Within r²SCAN on r²SCAN+rVV10 geometries, an O atom (in C3H6O2; bonded to H and C) of reacted EtCOOH (turned into C4H9O2 (with CH3 from the slab, on Si)) on TMS-functionalized α-cristobalite SiO2(101) with 2.4 O-TMS and 2.4 OH per nm² (adsorbate coverage of 0.61 per nm²) (remark: one of several forms of this termination; other products may be lower) is found to have an O Bader charge (ground state) of -1.18 e, an O Bader charge (core-hole state, incl. hole charge) of -0.71 e and an adsorbate's uptake of Bader electrons in response to core ionisation (overstates the charge transfer) of 0.26.
A surface O atom (bonded to 2 H and Hf; donating an H bond to O; 0.1 Å above the adsorbate-free surface's top heavy atom) beside reacted HI (split into I (on Hf) and H (on O)) on monoclinic HfO2(-111) hydroxylated to 2.3 bridged and 2.3 terminal OH groups/nm² (adsorbate coverage of 0.76 per nm²) was studied in r²SCAN on r²SCAN+rVV10 geometries (remark: other products may be lower), where its O Bader charge (ground state) equals -1.32 e and its O Bader charge (core-hole state, incl. hole charge) equals -1.03 e.